Formula	Space group	Method	Electrons per atom (filled shells, U 6d)	Band centre from the valence band top (filled shells, U 6d) [eV]	Electrons per atom (filled shells, U 5f)	Band centre from the valence band top (filled shells, U 5f) [eV]	Electrons per atom (filled shells, C 2p)	Band centre from the valence band top (filled shells, C 2p) [eV]
C10H18N8O14U	P-1	r²SCAN+rVV10	1.7	-4.04	2.6	-2.02	2.9	-4.79